Computed values

According to DFT-PBEsol, Ta5NbMo6 (Immm) has an electronic DOS in a window of about ±0.4 eV centered on the Fermi energy of 0.708 states/eV per atom.
According to HSE03, LaPdPtGe2 (F222) (I-4m2 site ordering) has an electronic DOS in a window of about ±0.4 eV centered on the Fermi energy of 0.490 states/eV per atom.